Simulation summary

At the GGA-PBE level, AgCu2In in F-43m (at 6 GPa) shows an average volume per atom of 15 A^3/atom.